With r²SCAN+rVV10, we obtain for NiTcCl6 in R-3 a magnetization M of 0.12 μB/atom. With r2SCAN, we obtain for Ag2 Bi3 Pd1 in P63/mcm a magnetization M of 0.00 μB/atom. Calculations on EuB2S4 in I422 with r²SCAN+rVV10 yield a magnetization M of 1.00 μB/atom. With r²SCAN+rVV10, we obtain for Hf1 Mg1 N2 in I41/amd a magnetization M of 0.00 μB/atom.